H-passivated 4H-SiC(000-1), reaction SiHCl(g) + H* → SiH2Cl* (insertion in a surface bond) at a surface C atom, 0.98 nm² cell; RPBE//r²SCAN+rVV10 (remark: not checked against measurements); ΔE_ads before reaction (negative if bound): 0.08 eV; ΔE_rxn from the separated reactants to the product: -1.66 eV
silanol-terminated alpha-cristobalite SiO₂ (101) surface, 4.9 OH nm⁻², all single silanols, etch step (*O)3SiF + H2O(g) → (*O)2SiF(OH) + *OH (H2O breaking the Si-O back bond), 1.63 nm² cell; ωB97M-V//r²SCAN+rVV10 with a CCSD(T) cluster correction (remark: not checked against measurements); adsorption energy of the reactant in the initial state, negative when bound: -0.63 eV; ΔE from the separated reactants to the product: 0.52 eV
silicon (001)-2x1 passivated with hydrogen except at the sites involved, reaction Si3H8(g) → Si3H7* + H* (dissociative adsorption) at the two atoms of one dimer (bare Si and bare Si), 2.36 nm² cell; rev-vdW-DF2//r²SCAN+rVV10 (remark: not checked against measurements); pre-reaction adsorption energy (negative = energetically favorable): -0.64 eV; ΔE_rxn (separated reactants → product): -2.48 eV
(0001) face of beta-Si₃N₄ carrying 6.0 NH₂ and 6.0 NH groups per square nanometer, etch step (*N)2(*NH)SiF + H2S(g) → (*N)2SiF(SH)···*NH2 (H2S adding across the Si-N back bond (to *NH)), 1.50 nm² cell; HSE06-D3(BJ)//r²SCAN+rVV10 with a ωB97M-V cluster correction (remark: not checked against measurements); energy of adsorption before reaction (negative = favourable): -0.31 eV; reaction energy ΔEr (product relative to isolated reactants): 1.06 eV
germanium (100) surface in the 2×1 reconstruction with one fluorine atom at each end of every dimer, etch step (*Ge)GeF3 + HF(g) → *GeH + GeF4(g) (HF breaking the last Ge-Ge back bond; once the site has reacted with 2 F2), 1.28 nm² cell; rev-vdW-DF2//r²SCAN+rVV10 (remark: not checked against measurements); energy of adsorption before reaction (negative = favourable): -0.55 eV
hydroxylated α-Al2O3(0001), with 15.3 bridging OH per nm², reaction O-AlMe2* + O → O-AlMe(CH2)* + OH (hydrogen abstraction by a radical; following O-H* + AlMe3 → O-AlMe2* + CH4; the grafted Al is bonded to one O and one OH of the surface), 1.37 nm² cell; RPBE//r²SCAN+rVV10 (remark: not checked against measurements); ΔE_ads before reaction (negative if bound): -0.18 eV; E_rxn (separated products vs. separated reactants): -0.32 eV; energy change from the separated reactants to the separated products, at the energetically preferred site found: -0.39 eV
H/Si(001)-(2×1), H-covered everywhere but the reaction site, reaction Ge2H6(g) → Ge2H5* + H* (dissociative adsorption; Ge2H5 goes to the Ge atom and H to the Si atom) at the two atoms of one dimer (bare Si and bare Ge), 2.36 nm² cell; HSE06-D3(BJ)//r²SCAN+rVV10 (remark: not checked against measurements); ΔE_ads before reaction (negative if bound): -0.71 eV; ΔE_rxn from the separated reactants to the product: -2.60 eV